Simulation summary

Calculations on SnPtS2Se2 in Imm2 with DFT (PBEsol) yield a B0 of 40 GPa.
Calculations on Ti2AuB2 in Cmmm with HISS yield a calculated band gap Eg of 0.00 eV.
With DFT (r2SCAN), we obtain for Ba2SrV2O8 in R-3m a heat of formation of -3.12 eV per atom.
Calculations on Zr4GeC2S in P-6m2 with DFT (PBEsol) yield a B0 of 166 GPa.
Calculations on LiPbNO in R3m with PET-OMat-S (machine-learned potential) (remark: without LO-TO splitting) yield a highest Γ-point phonon frequency of 534 cm-1.
Calculations on InAuI2 in C2/m (uniaxially strained by -1% along [100]) with DFT (r2SCAN) yield an a of 10.54 Å, a cell length b of 6.168 Å, a unit-cell parameter c of 5.868 Å, a ρ of 5.837 g/cm^3, a nearest-neighbor distance averaged over all atoms of 2.683 Å and a minimum distance from Au to its nearest neighbors of 2.599 Å.
With r2SCAN+D3(BJ)-ATM, we obtain for GaPSSe3 in P1 (remark: doubtful: it includes the strain energy of another functional's geometry) a heat of formation of -0.41 eV per atom.
With DFT (PBEsol), we obtain for Mg2SiGeSb4 in I-4 a conduction-band effective mass of 0.35 m_0.
With PET-MAD-S 1.6 (machine-learned potential), we obtain for InScO3 in R3c an elastic constant C44 of 80.89 GPa, a VRH Poisson's ratio of 0.307, a longitudinal wave velocity of the polycrystalline aggregate of 7.033 km s⁻¹, a transverse acoustic velocity vT in polycrystalline form of 3.709 km s⁻¹ and a ΘD (elastic) of 536.0 K.
With hybrid DFT (HSE06), we obtain for CsRb2KH4 in Cmmm a B0 of 12 GPa.
Calculations on LaFBr2 in P63/mmc (+0.75% uniaxial strain along [11-20]) with PET-MAD-S 1.6+D3(BJ) (machine-learned potential) (remark: without LO-TO splitting) yield a highest Γ-point phonon frequency of 302 cm-1.
With hybrid DFT (HSE06), we obtain for NiPtAl2 in I-4m2 a heat of formation of -0.89 eV per atom.
With hybrid DFT (HSE06), we obtain for Co4Sb4TeSe3 in R3 a heat of formation of -0.27 eV per atom.
Calculations on L12 AuPd3 in Pm-3m with DFT (r2SCAN) (remark: doubtful; without LO-TO splitting) yield a highest Γ-point phonon frequency of 201 cm-1.
Calculations on CePdBi in P63/mmc with DFT (r2SCAN) yield a N(E) within ~0.2 eV of EF of 0.302 states/eV per atom, a spin polarization near the Fermi level of 83.45 % and a largest local spin magnetic moment μ_spin of 1.009 Bohr magnetons.
With PET-OMat-S+D3(BJ) (machine-learned potential), we obtain for zinc-blende indium mononitride (+1.6% biaxial (001) strain at constant perpendicular cell length) a softest optical mode frequency at q = 0 (negative if unstable) of 423.6 cm-1.
With r2SCAN+rVV10, we obtain for Mo2NiGa in F-43m (remark: doubtful: a missing or small moment may come from starting with too little spin, or none) a N(E) within ~0.2 eV of EF of 0.879 states/eV per atom and an average electron speed at the Fermi level of 2.856 10⁵ m/s.
With GLLB-SC, we obtain for cubic gallium mononitride a calculated band gap Eg of 3.00 eV. In experiments on it, the band gap is 3.27 eV (zincblende, direct).
Calculations on Al6As5Sb in P3m1 (+3% isotropic strain within the (0001) plane) with hybrid DFT (HSE06) yield a calculated band gap Eg of 1.37 eV.
Calculations on YPd5Sb in P4/mmm with DFT (PBEsol) yield a B0 of 145 GPa.
Calculations on MgHfN2 in R-3m with WC (remark: doubtful: it includes the strain energy of another functional's geometry) yield a heat of formation of -1.55 eV per atom.
With DD-r2SCANH, we obtain for KRhO2 in R3m a calculated minimum direct band gap of 3.605 eV.
With DFT (r2SCAN), we obtain for GaAlPBi in Pmm2 an atomic volume of 25.7 Å³/atom.
Calculations on Ba2CdO3 in Immm with DFT (r2SCAN) (remark: doubtful) yield a direction-averaged hole mass mh (harmonic mean) of 1.018 m_0.
With DFT (r2SCAN), we obtain for LaPdSi in I41md (under uniaxial strain of +2.25% in the [110] direction, other dimensions fixed) a softest optical mode frequency at q = 0 (negative if unstable) of 69.53 cm-1.
Calculations on Nb3C2 in R-3c (using the Zr3C2 cell parameters) with PBEsol+DMFT yield a largest screened d-shell local moment in the paramagnetic phase of 0.087 Bohr magnetons, a max. instantaneous d moment of 1.703 Bohr magnetons and a mass enhancement factor of 1.104.
With rSCAN, we obtain for c-trizirconium tetranitride in I-43d (remark: doubtful: it includes the strain energy of another functional's geometry) a heat of formation of -1.81 eV per atom.
Calculations on Fr2KSbH2F4 in I4/mmm with PET-MAD-S 1.6 (machine-learned potential) yield a heat of formation of -1.84 eV per atom.
Calculations on SiSe2F5 in C2/m with r2SCAN+SOC yield a N(E) within ~0.2 eV of EF of 0.111 states/eV per atom.
Calculations on CoNiGe2 in Pmc21 with r2SCAN+rVV10 yield a N(E) within ~0.2 eV of EF of 0.287 states/eV per atom.
With WC, we obtain for TiAl in P4/mmm a N(E) within ~0.2 eV of EF of 0.943 states/eV per atom.
With PET-OMAD-S (machine-learned potential), we obtain for ScHfW4 in F-43m a longitudinal wave velocity of the polycrystalline aggregate of 4.556 km s⁻¹, a transverse acoustic velocity vT in polycrystalline form of 2.319 km s⁻¹ and a ΘD (elastic) of 295.5 K.